Calculated properties

According to PBE, FeSi in F-43m has a net magnetic moment μ of 0.58 μB/atom. Measurements on FeSi (phase not stated) find a saturation moment per atom of 0.1 μB (5 K, disordered alloy, per Fe atom, magnetisation measurements).
According to PBE+U, KCo4BiO7 in Cmc2_1 has a net magnetic moment μ of 0.01 μB/atom.
At the r2SCAN level, α-BiFeO3 (ε = +3% along [0001], all other strain components zero) (remark: not the ground state) shows a net magnetic moment μ of 1.00 μB/atom. In experiments on BiFeO3 (perovskite), the saturation moment per atom is 0.01 μB (in a saturating field, 5 K, weak ferromagnetism of canted antiferromagnet, epitaxial film, SQUID magnetometry).
At the PBE+U level, SrGd2Tl2P4 in Pnnm shows a net magnetic moment μ of 1.55 μB/atom.